Simulation summary

Sn2ZrGeSi4O16 [Fmmm, orthorhombic] | MACE-MPA-0 (machine-learned potential) (remark: doubtful: the cell and its end members may not have kept one structure) | energy of mixing ΔE_mix (reference states: SnGeSi2O8 and SnZrSi2O8, both in space group Pmmm) 15.68 meV per atom